| crystal | method | result |
|---|---|---|
| polycrystalline Cu containing 0.072% Ta (grain size 120 nm, Σ5(100) twist boundaries) | VASP (PBEsol) with Borisov's relation | activation energy of the metal in the covered boundary 1.09 eV; solute left in the grains 0.020 at%; segregation energy -0.607 eV; log10 of the lifetime in hours 4.09 |
| polycrystalline Cu containing 0.12% Zr (grain size 130 nm, Σ5(310) boundaries) | Our DFT code (PBE) with saddles | activation energy of the metal in the covered boundary 1.35 eV; solute left in the grains 0.032 at%; segregation energy -1.63 eV; log10 of the lifetime in hours 6.38 |
| polycrystalline Cu containing 0.15% Zr (grain size 200 nm, Σ5(310) boundaries) | GGA-PBE | activation energy of the metal in the covered boundary 1.36 eV; segregation energy -1.80 eV |